Calculated properties

[PET-OMAD-S (machine-learned potential)] magnesium zinc oxide (Mg2ZnO3) in P-6m2, -0.5% isotropic strain within the (0001) plane: energy relative to the unstrained cell = 0.457 meV/atom, mean in-plane stress, positive in tension = -1.295 GPa
[MACE-MPA-0+D3(BJ) (machine-learned potential)] HfZrTiSiO8 in P2, +1% isotropic strain within the (100) plane: energy relative to the unstrained cell = 1.711 meV/atom, mean in-plane stress, positive in tension = 2.272 GPa